Calculated properties

hexagonal TiCu2Al [#194], (10-10) surface plane, t_film = 7.1 Å
functional: r²SCAN
mean NN distance: 2.455 angstrom
geometric slab thickness excluding atomic radii: 5.639 angstrom
minimum interatomic distance: 2.356 angstrom

tetragonal Y4TaN5 [#79], (110) surface plane, t_film = 5.3 Å
functional: r²SCAN
mean NN distance: 2.171 angstrom
geometric slab thickness excluding atomic radii: 4.051 angstrom
minimum interatomic distance: 2.024 angstrom

tetragonal Nb7Mo [#139], (100) surface plane, t_film = 4.6 Å
functional: r²SCAN
mean NN distance: 2.653 angstrom
geometric slab thickness excluding atomic radii: 2.433 angstrom
minimum interatomic distance: 2.550 angstrom

rhombohedral Ta6Al7 [#166], (10-11) surface plane, t_film = 8.7 Å
functional: r²SCAN
mean NN distance: 2.646 angstrom
geometric slab thickness excluding atomic radii: 8.357 angstrom
minimum interatomic distance: 2.465 angstrom

TaRu3, slab cut parallel to the (0001) plane, ca. 9 Å thick, outermost ruthenium exchanged for cobalt
functional: PBEsol
mean NN distance: 2.511 angstrom
thickness excluding van der Waals radii: 6.244 angstrom
nearest-neighbor distance between a substituted site and the rest of the film: 2.507 angstrom

ZrTi6Sb6 [P6/mmm], (10-11) surface, 4.3 Å film
functional: r²SCAN
mean NN distance: 2.790 angstrom
geometric slab thickness excluding atomic radii: 4.069 angstrom
minimum interatomic distance: 2.767 angstrom

tetragonal Sr2ZnO2I2 [#139], 2D form, 1L
functional: HSE06+D3
mean NN distance: 2.571 angstrom
thickness excluding van der Waals radii: 6.593 angstrom
lattice parameter a: 4.118 angstrom

orthorhombic MgPd2 [#62], (001) surface plane, t_film = 16.2 Å
functional: r²SCAN
mean NN distance: 2.651 angstrom
geometric slab thickness excluding atomic radii: 14.71 angstrom
minimum interatomic distance: 2.549 angstrom

tetragonal YCo2Ge2 [#129], (100) surface plane, t_film = 8.0 Å
functional: r²SCAN
mean NN distance: 2.422 angstrom
geometric slab thickness excluding atomic radii: 6.447 angstrom
minimum interatomic distance: 2.274 angstrom

Ba2AuCu [R3m], (11-20) surface, 9.1 Å film
functional: r²SCAN
mean NN distance: 2.935 angstrom
geometric slab thickness excluding atomic radii: 6.869 angstrom
minimum interatomic distance: 2.588 angstrom

CoFCl [P21/m], sheet, 2 layers
functional: r²SCAN+rVV10
mean NN distance: 2.149 angstrom
thickness excluding van der Waals radii: 8.384 angstrom
mean interlayer d-spacing: 5.489 angstrom

orthorhombic CoNi3Al3 [#44], (110) surface plane, t_film = 10.5 Å
functional: r²SCAN
mean NN distance: 2.410 angstrom
geometric slab thickness excluding atomic radii: 8.927 angstrom
minimum interatomic distance: 2.340 angstrom

tetragonal Fe8Zn [#139], (110) surface plane, t_film = 11.9 Å
functional: r²SCAN
mean NN distance: 2.465 angstrom
geometric slab thickness excluding atomic radii: 10.18 angstrom
minimum interatomic distance: 2.442 angstrom

monoclinic Ca3Al2Ge4 [#12], (110) surface plane, t_film = 7.7 Å
functional: r²SCAN
mean NN distance: 2.672 angstrom
geometric slab thickness excluding atomic radii: 6.599 angstrom
minimum interatomic distance: 2.463 angstrom

InGa4PAs4 [R3m], (11-20) surface, 4.0 Å film
functional: HSE06
mean NN distance: 2.392 angstrom
geometric slab thickness excluding atomic radii: 2.912 angstrom
minimum interatomic distance: 2.289 angstrom

tetragonal Ti3Ag [#129], (100) surface plane, t_film = 4.3 Å
functional: r²SCAN
remark: doubtful: the cell's symmetry or starting geometry may have kept it from a lower structure
mean NN distance: 2.704 angstrom
geometric slab thickness excluding atomic radii: 2.816 angstrom
minimum interatomic distance: 2.439 angstrom